1. LuSI in Pmmn: r2SCAN+rVV10 theoretical least direct gap 2.83 eV, theoretical band gap with spin-orbit coupling 2.65 eV